First-principles data

formula; space group; functional; result
monoclinic lanthanum orthotantalate; P21/c, no. 14; HSE06 hybrid DFT; calculated minimum direct band gap 5.17 eV
Mg2SnSiP4; I-4, no. 82; HSE06 hybrid DFT; "calculated minimum direct band gap 2.32 eV; calculated fundamental gap including spin–orbit effects 2.31 eV"
SbB3S6; R3, no. 146; HSE06 hybrid DFT; "calculated minimum direct band gap 1.88 eV; calculated fundamental gap including spin–orbit effects 1.60 eV"
LaB3N4; P-62c, no. 190; HSE06 hybrid DFT; "calculated minimum direct band gap 2.68 eV; calculated fundamental gap including spin–orbit effects 2.64 eV"